Q: What does r2SCAN give for an O atom (bonded to 1 In, 1 Ga and 1 Zn; 2.56 Å from the defect) at an O vacancy holding one H (charge -1; as H on metal; the missing O was bonded to 1 In, 2 Ga and 1 Zn; nearest metals Zn at 1.6 Å, In at 2.0 Å, Ga at 2.3 Å, In at 3.2 Å and Ga at 3.4 Å) in low-density a-InGaZnO₄ model with ρ = 5.24 g·cm⁻³ (remark: not checked against measurements; a learned potential made the glass; it may ionize in a larger cell; metals trap two of the electrons, and in HSE06 such forms are almost never as stable as charge +1; without the cell's charged background, about 0.2 eV higher per unit of positive charge; with the core hole its sign may differ)?
A: The initial-state oxygen 1s core-electron binding energy minus its mean value in the film without defects is -0.07 eV and the ΔE_B(O 1s, initial state) with respect to the same site in the defect-free cell is 0.45 eV.